r2SCAN+rVV10 run on AlN(0001) with OH and H2O coadsorbed in a 3:1 ratio and occupying all top-layer Al sites, band of the O-H stretch of weakly hydrogen-bonded OH bonded to Al (the higher in wavenumber of 2 such; one mode per cell), 1.0 nm² cell (remark: not checked against measurements; the slab has an unscreened polarization field; noisy force constants) finished: IR intensity per cell from the dynamic dipole normal to the surface = 5.1 km/mol
HSE06 on r2SCAN+rVV10 geometries run on Hf0.5Zr0.5O2:Ti (12.5 cat%) in the monoclinic P21/c phase, clamped to the polar phase's (001) plane at +2% biaxial strain, in its own lowest orientation, one quasi-random Hf14Zr14Ti4O64 cell (remark: not checked against measurements) finished: calculated band-gap energy (counting any defect levels) = 4.60 eV
RPBE ΔSCF on r2SCAN+rVV10 geometries run on Mo(110)-(2×1) with 0.5 ML of O in threefold hollow sites, Xe atom (no bond to the surface) of reacted XeF2 (split into Xe (with no bond to the surface) and 2 × F (on Mo)), coverage 0.89 per nm² (remark: its lab check passed, but had no case like this; other products may be lower) finished: BE(Xe 3d5/2) relative to the Fermi edge with single-line experimental calibration = 669.96 eV
LDA run on monoclinic (P21/c) phase of HfO2 doped with Zr at 75% of cation sites in a planar arrangement filling adjacent cation layers in sequence, perpendicular to the polar phase's c axis, stress-free, Zr24Hf8O64 cell (remark: not checked against measurements) finished: mean electronic dielectric constant = 5.22
HSE06-D3//r2SCAN+rVV10 run on TiCl4 adsorption on the bare tetragonal-phase SrTiO3(001) slab, TiO2 termination, coverage 0.83 per nm², reacted: split into Ti (on O and Sr) and 4 × Cl (on Ti), 4 Ti-Cl bonds opened (remark: not checked against measurements; the real surface's reconstruction is left out; other products may be lower) finished: reactive chemisorption energy, gas-phase reference (negative = exothermic) = -4.94 eV
RPBE//rev-vdW-DF2 run on SiH2N(C(CH3)(NCH3))(CH3)* + H* formation from SiH3N(C(CH3)(NCH3))(CH3)* on (110)-oriented, Ru/Si-terminated RuSi in its CsCl-type phase (remark: not checked against measurements) finished: ΔE_rxn (species adsorbed separately) = -0.20 eV
r²SCAN run on wurtzite Al0.67Sc0.33N containing 2.08 at.% lutetium relative to total cations, stress-free, one quasi-random Al31Sc16LuN48 cell (remark: the same calculation in r2SCAN+rVV10 missed its lab check) finished: ion-clamped dielectric constant perpendicular to c = 5.00, extraordinary component of the high-frequency dielectric tensor, E ∥ c = 5.23
r2SCAN ΔSCF on r2SCAN+rVV10 geometries run on bare a-InGaZnO4 surface, Si atom (bonded to 3 H and N, and to O of the surface) of intact adsorbed trisilylamine, coverage 0.86 per nm² (remark: its lab check passed, but had no case like this; one small patch, and a learned potential made the glass; at best metastable, as a reacted form is lower) finished: Si 2p3/2 XPS peak position on a binding-energy scale zeroed at the adsorbate-free surface's vacuum level and calibrated with one measured line = 106.80 eV